First-principles data

Q: What does rev-vdW-DF2 give for AlCl3* dissociation to AlCl2* and Cl* on the Al/Co-terminated CoAl(110) surface with 17.6 preadsorbed Co atoms per nm² (surface cell area 0.91 nm²) (remark: this method missed its lab check on clean surfaces' barriers; no saddle was found on the path; further bonds break past the saddle)?
A: The maximum energy along the proposed reaction path, relative to the gas-phase reactant is -2.00 eV.

Task: estimate the HSE06 result for a Si3≡Si• dangling bond near the HfO2/Si(001) interface (0.6 Å into the Si from interface 1, the upper (001) face of Si against HfO2, total charge -1, reaction: Si-H + H in a bond of the channel → bare Si + H2) (remark: one path at one site in one model; this method missed its lab check).
Answer: Ea (forward) 0.87 eV